DFT results

compound, case, method, remark, result
gaseous C2F5CH2OH, "name: 2,2,3,3,3-pentafluoro-1-propanol", PBE0-D3(BJ)//ωB97X-D3(BJ), not checked against measurements, "adiabatic EA (anion relaxes to weakly associated fragments) 0.39 eV; VDE (fragmented anion, loosely held together) 4.37 eV"
gaseous N(OH), name: hydroxonitrogen, r2SCAN-D4//ωB97X-D3(BJ), not checked against measurements; more diffuse functions might bind the anion more; the ion is at best metastable, adiabatic electron affinity -0.27 eV; negative-ion vertical detachment energy -0.10 eV
gaseous HfCl2(NC4H8), name: dichloro(pyrrolidino)hafnium, ωB97M-V//ωB97X-D3(BJ), not checked against measurements, adiabatic electron affinity 0.85 eV
gaseous WOCl4(SMe2), name: tetrachloro(dimethyl sulfide)oxotungsten, ωB97M-V//ωB97X-D3(BJ), not checked against measurements; far from the other functionals, adiabatic electron affinity 3.57 eV; negative-ion vertical detachment energy 3.76 eV
gaseous PPhCl, name: chloro(phenyl)phosphorus, ωB97M-V//ωB97X-D3(BJ), not checked against measurements, adiabatic electron affinity 1.63 eV
gaseous SnCl2(NC4H8), name: dichloro(pyrrolidino)tin, ωB97M-V//ωB97X-D3(BJ), not checked against measurements, adiabatic electron affinity 3.01 eV
gaseous CF2Br2, name: dibromodifluoromethane, r2SCAN-D4//ωB97X-D3(BJ), not checked against measurements, adiabatic electron affinity 1.47 eV; negative-ion vertical detachment energy 2.97 eV
gaseous Zr(NH2)3(NMe2), name: triamido(dimethylamido)zirconium, B2GP-PLYP-D3(BJ)//ωB97X-D3(BJ), not checked against measurements; more diffuse functions might bind the anion more; the ion is at best metastable, adiabatic electron affinity -0.55 eV; negative-ion vertical detachment energy 0.13 eV